formula; space group; case; theory; calculated band-gap energy [eV]
monoclinic Sc5AlN6; P2/m; -; r2SCAN0; 2.13
TiOsTe; F-43m; on the lattice of TiFeTe; DFT (PBEsol); 0.75
orthorhombic Rb3AgI4; Cmmm; using the Rb3InI4 cell parameters; SCAN; 2.89
orthorhombic In2Al2NP3; Amm2; -3% equibiaxial strain in (001); HISS; 0.30
orthorhombic CaSO2; Aea2; -; HSE06 hybrid DFT; 3.26
orthorhombic ordered Ge0.5Sn0.5O2; Pmmm; -; CAM-B3LYP; 5.85
trigonal Hf2ZrSeTe5; P3m1; under 4 GPa pressure; r2SCAN+rVV10; 0.00
orthorhombic Fe4PtNi; Cmmm; -; HSE06 hybrid DFT; 0.00